Calculated properties

- monoclinic HfO2 in P21/c, Si on Hf's site next to Si on Hf's site: DFT-HSE06 binding energy (positive if they attract) (Si_Hf(0) + Si_Hf(+1) → Si_Hf–Si_Hf(+1)) 0.91 eV, binding energy (positive if they attract) (Si_Hf(0) + Si_Hf(0) → Si_Hf–Si_Hf(0)) 0.69 eV, binding energy (positive if they attract) (Si_Hf(-1) + Si_Hf(-1) → Si_Hf–Si_Hf(-2)) 0.49 eV